Computed values

With r2SCAN+D3(BJ)-ATM, we obtain for the (010) surface of TaVWSi<sub>6</sub> [Fmm2] (7.9 Å film) (remark: doubtful: it includes the strain energy of another functional's geometry) a surface energy of 2.45 J/m².
With r2SCAN, we obtain for the (11-20) surface of TiMo<sub>2</sub>SiC<sub>4</sub> [P3m1] (5.0 Å film) a surface energy of 1.88 J/m².
Calculations on the (110) surface of Mg<sub>3</sub>ScNi<sub>4</sub> [P4/mmm] (10.9 Å film) with r2SCAN yield a surface energy of 1.38 J/m².
Calculations on the (100) surface of tetragonal WB (6.2 Å film) with HSE06 (remark: doubtful: it includes the strain energy of another functional's geometry) yield a surface energy of 3.97 J/m².
Calculations on the (100) surface of Rh<sub>5</sub>Ge<sub>3</sub> [Pbam] (5.4 Å film) with PBEsol yield a surface energy of 1.85 J/m².
Calculations on the (110) surface of RuRh<sub>2</sub>Co [P4/mmm] (7.5 Å film) with MACE-MPA-0 (machine-learned potential) yield a surface energy of 2.35 J/m².
With r2SCAN, we obtain for the (110) surface of ZrPt<sub>5</sub>Zn<sub>4</sub> [P4/mmm] (6.1 Å film) a surface energy of 1.61 J/m².
Calculations on the (100) surface of MoGeSi [P4/nmm] (8.5 Å film) with PET-OMat-S (machine-learned potential) yield a surface energy of 1.84 J/m².
Calculations on the (110) surface of CuAsO<sub>4</sub> [I4<sub>1</sub>md] (9.0 Å film) with PBEsol yield a surface energy of 0.47 J/m².
With HSE06, we obtain for the (110) surface of YScIn2N4 [P4mm] (11.7 Å film) a surface energy of 0.90 J/m².
Calculations on the (010) surface of CaRhBi [Pnma] (9.3 Å film) with PET-OMat-S (machine-learned potential) yield a surface energy of 0.60 J/m².
With PBEsol, we obtain for the (001) surface of Ta<sub>2</sub>V<sub>2</sub>C<sub>3</sub> [C2/m] (5.0 Å film) a surface energy of 2.58 J/m².
With PBEsol, we obtain for the (010) surface of CsSnFBr2 [P21/m] (6.6 Å film) a surface energy of 0.20 J/m².
Calculations on the (110) surface of Ta<sub>3</sub>Ru<sub>2</sub>Al [P4/mmm] (4.2 Å film) with r2SCAN+SOC (remark: doubtful: it includes the strain energy of another functional's geometry) yield a surface energy of 2.37 J/m².
Calculations on the (100) surface of Co<sub>4</sub>Pt<sub>3</sub> [I4/mmm] (5.3 Å film) with r2SCAN (remark: doubtful: the cells may differ in a second way, such as a distortion that only some of them made, so their differences needn't come from the stated change) yield a surface energy of 1.91 J/m².
With PBEsol, we obtain for the (11-20) surface of HfTi<sub>2</sub>C<sub>2</sub> [R-3m] (4.7 Å film) a surface energy of 3.05 J/m².
With HSE06, we obtain for the (10-10) surface of V<sub>2</sub>GaC MAX phase (7.5 Å film) (remark: doubtful: it includes the strain energy of another functional's geometry) a surface energy of 3.19 J/m².
Calculations on the (110) surface of ScPt2Zn [P4/mmm] (7.0 Å film) with PET-OMAD-S (machine-learned potential) yield a surface energy of 1.20 J/m².
Calculations on the (100) surface of Fe<sub>8</sub>Al<sub>2</sub>Si [C2/m] (10.0 Å film) with HISS (remark: doubtful: it includes the strain energy of another functional's geometry) yield a surface energy of 1.33 J/m².
Calculations on the (100) surface of Rh<sub>3</sub>Sn [I4/mmm] (5.9 Å film) with PBEsol yield a surface energy of 1.97 J/m².
With PET-OMAD-S (machine-learned potential), we obtain for the (10-10) surface of Cd<sub>6</sub>Se<sub>5</sub>Te [P31m] (19.6 Å film) a surface energy of 0.29 J/m².
With CHGNet 0.3.0 (machine-learned potential), we obtain for the (11-20) surface of AgRu [R-3m] (5.4 Å film) a surface energy of 0.99 J/m².
With HISS, we obtain for the (010) surface of Ge<sub>5</sub>S<sub>2</sub>SeTe<sub>2</sub> [Cm] (5.9 Å film) (remark: doubtful: it includes the strain energy of another functional's geometry) a surface energy of 0.26 J/m².
With PBEsol, we obtain for the (110) surface of FeN<sub>4</sub> [P-1] (3.6 Å film) a surface energy of -0.18 J/m².
Calculations on the (10-10) surface of MgSc<sub>2</sub>Pd<sub>3</sub> [P-3m1] (11.9 Å film) with WC (remark: doubtful: it includes the strain energy of another functional's geometry) yield a surface energy of 1.58 J/m².
With SevenNet-0 (machine-learned potential), we obtain for the (010) surface of Ti<sub>2</sub>V<sub>3</sub>Si<sub>4</sub> [P2<sub>1</sub>/c] (9.6 Å film) a surface energy of 2.26 J/m².
Calculations on the (101) surface of Ir<sub>3</sub>Si [I4/mcm] (10.9 Å film) with SevenNet-l3i5 (machine-learned potential) yield a surface energy of 1.92 J/m².
Calculations on the (11-20) surface of BaPd<sub>2</sub>Au [R-3m] (11.6 Å film) with r2SCAN yield a surface energy of 0.93 J/m².
Calculations on the (100) surface of Mo<sub>3</sub>CoNi<sub>2</sub>Si<sub>3</sub> [Imm2] (3.7 Å film) with r2SCAN yield a surface energy of 1.84 J/m².
Calculations on the (10-10) surface of LiYCu<sub>2</sub>P<sub>2</sub> [P-3m1] (13.6 Å film) with r2SCAN yield a surface energy of 1.60 J/m².
Calculations on the (11-20) surface of TaCoNiSi<sub>3</sub> [R3m] (5.8 Å film) with SOGGA (remark: doubtful: it includes the strain energy of another functional's geometry) yield a surface energy of 2.31 J/m².
Calculations on the (110) surface of Mg<sub>2</sub>Zr<sub>2</sub>Ti [I4/mmm] (8.5 Å film) with PET-MAD-S 1.6 (machine-learned potential) yield a surface energy of 1.33 J/m².